According to r2SCAN+rVV10, an YbCsS2(10-11) slab in R-3m (top layer a half-occupied layer of Cs, then S) has a surface energy of 0.6 J/m².